Simulation summary

| Compound | Case | Theory | Remark | Bond dissociation energy at 0 K [eV] |
|---|---|---|---|---|
| bond scission in a free CF₃CH₂ molecule to form CF₃ and CH₂ | parent molecule: 2,2,2-trifluoroethyl radical | PBE0-D3(BJ)//ωB97X-D3(BJ) | not checked against measurements | 4.50 |
| reaction TaH₂(g) → TaH(g) + H(g) | - | r²SCAN-D4//ωB97X-D3(BJ) | not checked against measurements; a ground state's spin is unsure | 2.91 |